First-principles data

Crystal  Space group  System  Theory  Density of states within about 0.4 eV of the Fermi energy [states/eV per atom]
BaRu2AsP  I4mm  Pb substituting for As, 1 in 5  vdW-DF3-opt1  0.417
Y2Pt6P  C2/m, monoclinic  neutral P interstitial, 36-atom cell  DFT-PBEsol  0.404